DFT results

| formula | system | method | remark | bond distance R(C–F) [Å] | C-C bond distance [Å] | height h above the top non-H atom of the adsorbate-free slab [Å] |
|---|---|---|---|---|---|---|
| pristine β-Si3N4(0001) | C atom (bonded to 3 F and C; one of 2 alike) of intact adsorbed hexafluoroacetylacetone (enol), coverage 0.67 per nm² | r2SCAN+rVV10 | the surface is metastable, as it has a lower form; at best metastable, as a reacted form is lower | 1.34 | 1.55 | 2.1 |